## CoPaI6 (space group P-31m)
r²SCAN+U+rVV10 results
cell volume per atom: 38.4 Å³/atom

## La4PdSe2S (space group P2/m)
r²SCAN+rVV10 results
La 5d partial density of states at the Fermi level per eV per La atom: 0.86
La 4f partial density of states at the Fermi level per eV per La atom: 0.10
Pd 4d partial density of states at the Fermi level per eV per Pd atom: 0.077
Se 4p partial density of states at the Fermi level per eV per Se atom: 0.067
S 3p partial density of states at the Fermi level per eV per S atom: 0.041

## calcium magnesium tungstate (space group C2/m)
r2SCAN results
formation energy: -2.99 eV/atom

## Ca2IrC (space group P4/mmm)
r2SCAN results
reflectance dip wavelength: 470 nm
dip reflectivity R_dip: 30 %